DFT results

Bi$_{2}$S$_{2}$Se [Immm] | TM | effective mass of electrons 0.18 m0
WMo2Se3Te3 [Cm] | PET-OMat-S+D3(BJ) (machine-learned potential) | volume 22.1 Å³ per atom